First-principles data

We ran HSE06 on In4Sn4BiSb3 (Cm, monoclinic) and found that its DOS within ~0.4 eV of EF is 0.344 states/eV per atom. When Cu9Ni2Au (P4/mmm, tetragonal) is calculated with PBEsol, the DOS within ~0.4 eV of EF is 0.508 states/eV per atom. We ran r2SCAN on Ca2NiO3Br (P4/nmm, tetragonal) and found that its DOS within ~0.4 eV of EF is 0.200 states/eV per atom, its near-EF spin polarization is 65.98 % and its largest on-site spin moment is 0.865 μ_B. We ran vdW-DF on MgAg2GeSe4 (Ama2) and found that its DOS within ~0.4 eV of EF is 0.402 states/eV per atom. We ran r2SCAN on Ta3ReS6Se2 (Imm2, orthorhombic) (+1.5% biaxial strain parallel to (010)) and found that its DOS within ~0.4 eV of EF is 0.357 states/eV per atom. When Hf4GaO8 (F-43m, cubic) (-1.5% biaxial strain parallel to (001)) is calculated with LDA, the DOS within ~0.4 eV of EF is 0.220 states/eV per atom. When Y3P2Bi (P-3m1, trigonal) is calculated with r²SCAN-L, the DOS within ~0.4 eV of EF is 0.221 states/eV per atom. We ran HSE06 on FeIn2SnO6 (R-3, rhombohedral) (antiferromagnetic order between adjacent (10-11) planes) and found that its DOS within ~0.4 eV of EF is 0.134 states/eV per atom and its largest on-site spin moment is 3.572 μ_B.